Calculated properties

Compound; Space group; Case; Functional; Curie-Weiss temperature by the fit to orders in HSE06 [K]
TiV₂O₄; No. 164; transition: Néel; HSE06 fit to orders; -615